1. orthorhombic Hf$_{2}$TiRh$_{3}$Ni$_{2}$B [Amm2]: r2SCAN mean distance from Ti to its 13 nearest neighbours 2.764 Å